Formula; Space group; Functional; net magnetic moment μ [Bohr magnetons per atom]
orthorhombic Li4CrF6; Cmmm, no. 65; r2SCAN+U; 0.00
cubic tantalum oxytrifluoride; I-43m, no. 217; r2SCAN+D4; 0.00
orthorhombic Li2CuTaSe4; Pma2, no. 28; HSE06; 0.00
LaF3; Fm-3m; PBE; 0.00